First-principles data

Within DFT (PBEsol), orthorhombic ordered GaSb0.5As0.5 [Cmmm] is found to have a ΔE_mix vs. P42/mnm GaAs and P42/mnm GaSb of 14.69 meV/atom. Within PBEsol+D3(BJ), orthorhombic ordered GaSb0.75As0.25 [Amm2] (remark: doubtful: it includes the strain energy of another functional's geometry) is found to have a ΔE_mix vs. P42/mnm GaAs and P42/mnm GaSb of 18.54 meV/atom.